Calculated properties

Ba2ReGeO6 [P-3m1]; PBE (remark: doubtful: it includes the strain energy of another functional's geometry); energy of mixing from BaReO3 and BaGeO3 in the P63/mmc structure: 61.68 meV/atom